Computed values

At the PBE level, monoclinic As3 Ge2 P1 Zn2 in C2 shows a compression modulus of 63 GPa.

At the LDA level, a (010)-oriented monoclinic Al2 As5 Ga2 In1 surface in Cm (6.2 Å film) shows an ionisation energy of 5.23 eV.